* freestanding HfO$_{2}$ membrane with (011) faces and 4 cation layers, derived from the polar oIII polymorph (Pca2_1), polar axis c, with 1 × (F⁻ added on the positive face and O replaced by F on the negative face) per 37 Å² cell: r2SCAN+rVV10 (remark: not checked against measurements; the bare film is only metastable) energy change from the bare film (per pair of charges put on the faces, taking up HF and giving off H2O, negative if favorable) -4.463 eV, change in ionisation energy from the bare film (from the bulk band edge, mean of both faces) 1.06 eV
* homogeneous gas-phase protolytic reaction between SiHCl(CH$_{3}$)$_{2}$ and H$_{2}$ producing SiH$_{2}$ClCH$_{3}$ and CH$_{4}$: transition-state theory with Eckart tunneling on r2SCAN-D4//ωB97X-D3(BJ) (remark: the same calculation in ωB97M-V missed its lab check on rates) log10 of the rate constant in cm³ molecule⁻¹ s⁻¹ (100 °C, high-pressure limit) -48.8, log10 of the rate constant in cm³ molecule⁻¹ s⁻¹ (200 °C, high-pressure limit) -41.2, log10 of the rate constant in cm³ molecule⁻¹ s⁻¹ (300 °C, high-pressure limit) -36.2, log10 of the rate constant in cm³ molecule⁻¹ s⁻¹ (400 °C, high-pressure limit) -32.6
* 4H-SiC, substitutional vanadium on the Si site adjacent to a Si monovacancy, on the hexagonal site of Si and the quasi-cubic site of Si, net spin 0 μB at charge +1 and 1 μB at charge 0, in a metastable form at charge +1: DD-r2SCAN (remark: the same atoms are lower as another defect; the spin is unsure; may be a broken-symmetry spin state; such values missed their lab check) emission width at 0 K (electron capture at charge +1) 0.39 eV
* amorphous oxide with a metal composition of In:Ga:Zn = 5:1:6, 30 In atoms, defect-free, quenched sample 7: r2SCAN (remark: not checked against measurements; a learned potential made the glass) standard deviation over atoms of the initial-state In 1s shift 0.28 eV, lowest initial-state In 1s binding-energy shift (relative to their mean) -0.53 eV, highest initial-state In 1s binding-energy shift (relative to their mean) 0.54 eV
* 2H-AlN, substitutional Mo on the Al site (Mo$_\text{Al}$), charge 0, spin 1/2, about Cs symmetry, nucleus: Al with 4 N at 1.87 to 1.89 Å, 3.19 Å from the atom with the most spin, mean of 2 alike: PBEsol on HSE06 geometries (remark: the ground state is unsure; the isotropic part lacks core polarization) isotropic ²⁷Al hyperfine coupling a 0.06 MHz, axial ²⁷Al hyperfine coupling b (A∥ = a + 2b) 0.32 MHz
* TiSi$_{2}$(C54)(001), rearranged from the bare surface, at 5.1 adsorbed S per nm², removal of one surface atom as Ti(g), 1.57 nm² cell: rev-vdW-DF2//r2SCAN+rVV10 (remark: not checked against measurements; a rebuilt layer, which a real surface needn't reach; an upper bound) removal energy (at the easiest site found, with any ligands taken from the surface) 6.90 eV
* ordered Mg$_{0.75}$Cd$_{0.25}$Te (space group P$\bar{4}$3m, #215), substitutional In on the Cd site (In$_\text{Cd}$), an ordered alloy: HSE06 (remark: a charge may not be stable; this method missed its lab check on levels) zero phonon line (hole capture at charge 0) 2.20 eV, relaxation energy (hole capture at charge 0) 0.50 eV, mean phonon energy (hole capture at charge 0) 18 meV, lower bound on the Huang Rhys factor (hole capture at charge 0) 27.2, classical barrier to nonradiative capture (hole capture at charge 0) 1.46 eV, emission peak if radiative (hole capture at charge 0) 1.70 eV
* diamond-cubic Ge (space group Fd-3m), Na on Ge's site, charge -3, Na relaxed off the site, like an interstitial beside a vacancy, no free-carrier scattering: PBEsol (partly with r2SCAN force constants) + T-matrix and Boltzmann transport (remark: the same calculation in r2SCAN missed its lab check on dopants that give free carriers; rough, as it's largely extrapolated to long waves; from a small supercell, whose images affect the defect strongly; the host's gap nearly or wholly closes in this functional; rough, as an atom is too loosely held to be harmonic; sensitive to a small gap between the defect's levels) lattice thermal conductivity at 300 K (1e21 defects/cm³) 6.47 W/(m K)
* polar orthorhombic (Pca21) Hf0.5Zr0.5O2 with N on 3.12% of the anion sites and compensating vacancies on 1.56% of the O sites, (001) film at -2% biaxial strain, one quasi-random Hf16Zr16O61N2 cell, uniform polarization reversal through the tetragonal structure: r2SCAN+rVV10 (remark: not checked against measurements) switching barrier 48.7 meV per formula unit, energy of the reversed state relative to the start, with the dopants left in place 13.8 meV per formula unit, spontaneous polarization (half the charge switched along c) 55.3 μC/cm²
* Si3N4 on the polar faces of Al0.25Ga0.75N, Si atom (bonded to 4 N at 1.71 to 1.87 Å; 1.9 Å from the defect's centre; 1.2 Å into the amorphous Si3N4 from the interface at the N face (000-1) of Al0.25Ga0.75N) at an N dangling bond (backed by two Ga and one Al) (charge -1; 0.7 Å into the Al0.25Ga0.75N from the interface at the N face (000-1) of Al0.25Ga0.75N) in a stack: PBEsol ΔSCF on HSE06 geometries (remark: atoms' shifts narrowly missed their lab check; one small model of the interface; the defect has rebonded away from its first site; the frozen core made Si's shifts 12% too large in test molecules) core-level Si 2p binding-energy shift (relative to the same atom without the defect) -0.43 eV, initial-state part of the Si 2p shift (relative to the same atom without the defect) -0.36 eV, final-state (screening) part of the Si 2p shift (relative to the same atom without the defect) -0.07 eV
* gaseous SbH(NEtMe)2, name: bis(ethylmethylamido)hydridoantimony: ωB97M-V//ωB97X-D3(BJ) N 2p share of the orbital emptied by vertical ionization 78 %, H 1s share of the orbital emptied by vertical ionization 14 %, C 2p share of the orbital emptied by vertical ionization 6 %, root-mean-square radius of the orbital emptied by vertical ionization 2.3 Å
* the aqueous cleavage of the Ti-N bond of Ti(OOH)(OH)2-NHTi(OH)3 (a cluster model of titanium nitride in peroxide) by HF2⁻, 3 further explicit waters, etchant at 1 mol/L, a path on which the metal first binds the new group: ωB97M-V/SMD//B3LYP-D4 (remark: this method missed its lab check; no saddle was found, so a constrained structure stands in for it; a structure keeps a stray imaginary mode; includes the metal's uptake of water; the metal may hold too few waters; forms with a further bridge, which can be much lower, were left out) Gibbs energy of the second transition state relative to the separated reactants (Ti-N breaks, 25 °C) -25.2 kJ/mol
* amorphous In-Zn oxide (In:Zn = 1:2), O atom (bonded to 4 Zn; 3.22 Å from the defect) at interstitial H (charge -1; as a hydroxyl; nearest metals Zn at 2.5 Å, Zn at 2.5 Å, In at 2.7 Å, In at 2.9 Å and Zn at 3.0 Å): LAK on r2SCAN geometries (remark: such values missed their lab check; a learned potential made the glass; it may ionize in a larger cell; metals trap two of the electrons, and in HSE06 such forms are almost never as stable as charge +1; includes a lasting rearrangement of the glass) quadrupole coupling C_Q of ¹⁷O 2.41 MHz
* Al(N(CH3)2)2(acac) adsorbed on Al-terminated NiAl(100), acac: acetylacetonate: detailed balance with unit sticking on r2SCAN+rVV10//rev-vdW-DF2 (remark: the same calculation in rev-vdW-DF2 missed its lab check on binding energies) log10 of the desorption rate constant in s⁻¹ (200 °C) -25.5, log10 of the desorption rate constant in s⁻¹ (300 °C) -17.3, log10 of the desorption rate constant in s⁻¹ (400 °C) -11.5
* HCOO adsorbed on Rh(111) precovered with 2.5 Me-amd per nm², 1.57 nm² cell, Me-amd: N,N'-dimethylacetamidinate: RPBE//rev-vdW-DF2 (remark: the same calculation in rev-vdW-DF2 missed its lab check on clean surfaces; the clean surface's cell may differ in width) change in adsorption energy from the clean surface (positive if weaker) 0.23 eV
* AlSb (space group F$\bar{4}$3m, #216), substitutional Fe on the Al site (Fe$_\text{Al}$), neutral, 5 unpaired electrons, 1e20 defects/cm³: r2SCAN + T-matrix and Boltzmann transport (remark: this method missed its lab check; leaves out scattering by the defect's spin or reorientation) lattice thermal conductivity at 300 K (with only the defect's mass change) 54.4 W/(m K), lattice thermal conductivity at 300 K (with only the defect's force-constant change) 41.1 W/(m K)